| Formula | Case | Method | Remark | Highest occupied level relative to that of the polar Pca2_1 phase, aligned at the anions [eV] | Conduction-band-minimum shift from the polar Pca21 phase's value, anion-aligned [eV] |
|---|---|---|---|---|---|
| tetragonal (P42/nmc) HfO2 co-doped with Gd on 12.5% and Ce on 6.25% of the cation sites, with compensating vacancies on 3.12% of the O sites | fully relaxed, single Hf26Gd4Ce2O62 SQS | HSE06 on r2SCAN+rVV10 geometries | not checked against measurements; the polar phase is strongly distorted; the tetragonal cell is distorted, and is tetragonal only on average; 4f levels left out | -0.05 | -0.05 |
| antipolar orthorhombic HfO2 (Pbca) with 3.12% of the cations replaced by Al and 1.56% of the anions by F | fully relaxed, single Hf31AlO63F SQS | HSE06 on r2SCAN+rVV10 geometries | not checked against measurements | -0.08 | -0.23 |
| antipolar orthorhombic ZrO2 (space group Pbca) in which lanthanum and silicon substitute for 6.25% and 3.12% of the cations, respectively, and 1.56% of the oxygen sites are left empty to compensate | fully relaxed, single Zr29La2SiO63 SQS | HSE06 on r2SCAN+rVV10 geometries | not checked against measurements | -0.04 | -0.04 |
| 6.25 cat.% Y-doped tetragonal (P42/nmc) ZrO2 with charge-compensating vacancies on 1.56% of the oxygen sites and the dopants filling consecutive cation planes perpendicular to the c axis of the polar phase | unstrained Zr30Y2O63 supercell | HSE06 on r2SCAN+rVV10 geometries | not checked against measurements | -0.12 | 0.30 |